| compound | space group | system | method | remark | result |
|---|---|---|---|---|---|
| FeRhCoGa | F-43m | - | r2SCAN | - | D(E) averaged from about 0.2 eV below to about 0.2 eV above E$_F$ 0.203 states/eV per atom; Fermi-surface average of v$_F$ 7.754 10⁵ m/s; DOS spin polarization near E$_F$ 83.39 %; maximum atom-resolved spin moment 3.219 μ_B |
| tetragonal SnTe$_3$ | P4/mmm | (110) slab, film 15.7 angstroms in thickness | MS-PBEl | doubtful | D(E) averaged from about 0.2 eV below to about 0.2 eV above E$_F$ 0.357 states/eV per atom |
| hexagonal Mg$_3$Y$_3$PtSi$_2$ | P$\bar{6}$2m | (10$\bar{1}$0) slab, film 12.4 angstroms in thickness | SCAN+rVV10 | - | D(E) averaged from about 0.2 eV below to about 0.2 eV above E$_F$ 0.414 states/eV per atom |
| Ta4CN | C2/m | - | r2SCAN | - | D(E) averaged from about 0.2 eV below to about 0.2 eV above E$_F$ 0.382 states/eV per atom |
| tetragonal BaAuIn$_2$Ge | I4mm | (100) slab, film 9.3 angstroms in thickness | PBEsol | - | D(E) averaged from about 0.2 eV below to about 0.2 eV above E$_F$ 0.664 states/eV per atom |
| tetragonal CoPtCu$_2$ | P4mm | - | r2SCAN | - | D(E) averaged from about 0.2 eV below to about 0.2 eV above E$_F$ 0.583 states/eV per atom; Fermi-surface average of v$_F$ 4.171 10⁵ m/s; DOS spin polarization near E$_F$ -45.37 %; Hill-averaged shear modulus G$_H$ 71.40 GPa; E$_{VRH}$ 190.0 GPa; c$_{11}$ 327.4 GPa |
| tetragonal Zr$_2$PdGa | P4/mmm | (110) slab, film 4.3 angstroms in thickness | r2SCAN+SOC | - | D(E) averaged from about 0.2 eV below to about 0.2 eV above E$_F$ 1.383 states/eV per atom |
| MgPd3Cu2 | - | (10-10) film, about 7 Å thick ({211} on the underlying cubic axes), with Au for the outermost Cu | PBEsol | - | D(E) averaged from about 0.2 eV below to about 0.2 eV above E$_F$ 0.333 states/eV per atom |
| Sr2Ca3Zn2 | C2/m | - | r2SCAN | - | D(E) averaged from about 0.2 eV below to about 0.2 eV above E$_F$ 1.067 states/eV per atom |
| hexagonal CrMo$_2$CN$_2$ | P$\bar{6}$m2 | - | r2SCAN+rVV10 | - | D(E) averaged from about 0.2 eV below to about 0.2 eV above E$_F$ 0.560 states/eV per atom |
| trigonal ZnNbF$_6$ | P312 | (11$\bar{2}$0) slab, film 12.5 angstroms in thickness | r2SCAN | - | D(E) averaged from about 0.2 eV below to about 0.2 eV above E$_F$ 1.114 states/eV per atom |
| Au5Cu3 | P4/mmm | - | r2SCAN | - | D(E) averaged from about 0.2 eV below to about 0.2 eV above E$_F$ 0.287 states/eV per atom |
| rutile-type tungsten dioxide | - | (101) slab, film 9.4 angstroms in thickness | r2SCAN+SOC | - | D(E) averaged from about 0.2 eV below to about 0.2 eV above E$_F$ 0.151 states/eV per atom |
| tetragonal TaNb$_2$ | I4/mmm | (001) slab, film 9.8 angstroms in thickness | HSE06 | - | D(E) averaged from about 0.2 eV below to about 0.2 eV above E$_F$ 0.639 states/eV per atom |
| Au3Sb2 | R-3m | (11-20) surface, 4.0 Å film | HSE06 | - | D(E) averaged from about 0.2 eV below to about 0.2 eV above E$_F$ 0.314 states/eV per atom |
| orthorhombic NpPt | Cmcm | (010) slab, film 5.1 angstroms in thickness | rMS-RPBEl | - | D(E) averaged from about 0.2 eV below to about 0.2 eV above E$_F$ 2.806 states/eV per atom; DOS spin polarization near E$_F$ 75.55 %; maximum atom-resolved spin moment 3.802 μ_B |
| monoclinic Au$_4$Sn$_2$Bi$_3$ | C2/m | (110) slab, film 7.9 angstroms in thickness | WC | - | D(E) averaged from about 0.2 eV below to about 0.2 eV above E$_F$ 0.368 states/eV per atom |
| monoclinic PdZrMoSe$_6$ | Cm | freestanding sheet, 2-layer | r2SCAN+D3(BJ) | - | D(E) averaged from about 0.2 eV below to about 0.2 eV above E$_F$ 0.262 states/eV per atom |
| hexagonal titanium diselenide | P6$_3$/mmc | freestanding sheet, 3-layer | r2SCAN+D3(BJ) | - | D(E) averaged from about 0.2 eV below to about 0.2 eV above E$_F$ 0.333 states/eV per atom |
| cubic Ni$_6$In$_2$N | Fm$\bar{3}$m | (111) slab, film 13.0 angstroms in thickness | r2SCAN | - | D(E) averaged from about 0.2 eV below to about 0.2 eV above E$_F$ 0.707 states/eV per atom |
| orthorhombic SrCuMnSe$_3$ | Cmcm | (110) slab, film 7.5 angstroms in thickness | PBEsol | - | D(E) averaged from about 0.2 eV below to about 0.2 eV above E$_F$ 0.317 states/eV per atom; DOS spin polarization near E$_F$ 99.68 %; maximum atom-resolved spin moment 3.723 μ_B |
| orthorhombic Ca$_2$LaRh | Cmcm | (110) slab, film 3.7 angstroms in thickness | HSE06 | - | D(E) averaged from about 0.2 eV below to about 0.2 eV above E$_F$ 0.673 states/eV per atom |
| CeSb | Fm-3m | (001) surface, 9.4 Å film | optPBE-vdW | - | D(E) averaged from about 0.2 eV below to about 0.2 eV above E$_F$ 2.542 states/eV per atom; DOS spin polarization near E$_F$ 88.34 %; maximum atom-resolved spin moment 0.863 μ_B |
| monoclinic Ba$_3$Au$_2$Ge$_4$ | C2/m | (110) slab, film 8.3 angstroms in thickness | TM | - | D(E) averaged from about 0.2 eV below to about 0.2 eV above E$_F$ 0.632 states/eV per atom |
| HfZrCoSi2 | I-4m2 | - | r2SCAN | - | D(E) averaged from about 0.2 eV below to about 0.2 eV above E$_F$ 0.524 states/eV per atom; DOS spin polarization near E$_F$ 33.70 %; maximum atom-resolved spin moment 1.353 μ_B |
| tetragonal RuGeSi | P4/nmm | (001) slab, film 10.7 angstroms in thickness | PBEsol | doubtful | D(E) averaged from about 0.2 eV below to about 0.2 eV above E$_F$ 0.322 states/eV per atom |
| orthorhombic CaAu$_2$Al | Pnma | (100) slab, film 11.2 angstroms in thickness | PBEsol | - | D(E) averaged from about 0.2 eV below to about 0.2 eV above E$_F$ 0.505 states/eV per atom |
| tetragonal Y$_2$Au$_2$Bi | P4/mbm | (100) slab, film 11.8 angstroms in thickness | r2SCAN | - | D(E) averaged from about 0.2 eV below to about 0.2 eV above E$_F$ 0.629 states/eV per atom |
| tetragonal W$_3$GeSi$_5$ | I4mm | - | HSE06 | - | D(E) averaged from about 0.2 eV below to about 0.2 eV above E$_F$ 0.057 states/eV per atom |
| monoclinic Pd$_8$AuZn$_2$ | C2/m | (001) slab, film 17.8 angstroms in thickness | HSE12 | - | D(E) averaged from about 0.2 eV below to about 0.2 eV above E$_F$ 0.331 states/eV per atom |
| PtPd$_4$Bi | - | slab model of the (010) surface, film thickness ~8 Å, plane indexed on the ordered lattice, Au replacing the outermost Pd atoms | HSE12 | - | D(E) averaged from about 0.2 eV below to about 0.2 eV above E$_F$ 0.423 states/eV per atom |
| tetragonal RuIr$_2$Co | I4/mmm | - | HSE06 | - | D(E) averaged from about 0.2 eV below to about 0.2 eV above E$_F$ 0.671 states/eV per atom; DOS spin polarization near E$_F$ 11.37 %; maximum atom-resolved spin moment 2.240 μ_B |